Calculated properties

[r2SCAN+rVV10] amorphous SiO₂ surface with an OH density of 4.1 nm⁻², reaction W(CO)6 → W(CO)5* + CO, in-plane cell area 1.45 nm² (remark: one patch of a glass that a learned potential made; the slab has a lower form): W–O separation at the saddle point for the bond that forms = 2.84 Å, dTS(W–C) of the bond cleaved in the reaction = 2.97 Å, lower limit on the imaginary-mode wavenumber at the TS = 94 1/cm, ZPE correction to ETS (reference: separated reactants) = -0.01 eV